## BaSnSeS(010) slab (space group P2$_{1}$/c)
r2SCAN+rVV10 results
surface energy σ: 0.36 J m-2

## CsCa$_{3}$O(001) slab (space group P4mm)
PBEsol results
surface energy σ: 0.08 J m-2

## LaAlN$_{2}$(101) slab (space group I$\bar{4}$2d)
r²SCAN results
surface energy σ: 1.17 J m-2

## FeRuRhGe(110) slab (space group F$\bar{4}$3m)
r²SCAN results
surface energy σ: 1.78 J m-2